Computed values

[r2SCAN+rVV10] shorted BaTiO3-based FeCAP (P4mm phase, (001) orientation) with Fe(001) electrodes, 16 cation planes thick, ending in TiO2 below and BaO above, bcc Fe strained to fit the film, abrupt single-domain model, polarized away from the top interface, reached by spontaneous reversal from the opposite polarity, planes counted from the interface that the polarization points away from (remark: not checked against measurements): average atoms-in-molecules (AIM) charge per cation in cation layer 13 = 1.56 e, average atoms-in-molecules (AIM) charge per cation in cation layer 14 = 2.28 e, average atoms-in-molecules (AIM) charge per cation in cation layer 15 = 1.57 e, average atoms-in-molecules (AIM) charge per cation in cation layer 16 = 1.94 e
[r2SCAN+rVV10] shorted metal/ferroelectric/metal capacitor with a tetragonal BaTiO3 (001) film (space group P4mm) between a SrO-ended SrRuO3(001) bottom contact and an Al(001) top contact, film 17 cation planes thick, TiO2-terminated, cubic perovskite SrRuO3 and fcc Al both strained to fit the film, abrupt interfaces and a single domain, polarized downward, planes counted in the direction of P (remark: not checked against measurements; an electrode reconstructed): average atoms-in-molecules (AIM) charge per cation in cation layer 13 = 2.28 e, average atoms-in-molecules (AIM) charge per cation in cation layer 14 = 1.56 e, average atoms-in-molecules (AIM) charge per cation in cation layer 15 = 2.28 e, average atoms-in-molecules (AIM) charge per cation in cation layer 16 = 1.56 e, average atoms-in-molecules (AIM) charge per cation in cation layer 17 = 2.27 e
[r2SCAN+rVV10] shorted PbTiO3-based FeCAP (P4mm phase, (001) orientation) with Au(001) electrodes, 16 cation-plane slab terminated by TiO2 at the bottom and PbO at the top, Au electrodes (fcc) strained in-plane to the film, abrupt interfaces, single domain, P up (away from the bottom interface), planes counted starting at the interface P points away from (remark: not checked against measurements; the electrode is strained by up to 5.7%): average atoms-in-molecules (AIM) charge per cation in cation layer 13 = 2.31 e, average atoms-in-molecules (AIM) charge per cation in cation layer 14 = 1.43 e, average atoms-in-molecules (AIM) charge per cation in cation layer 15 = 2.30 e, average atoms-in-molecules (AIM) charge per cation in cation layer 16 = 1.21 e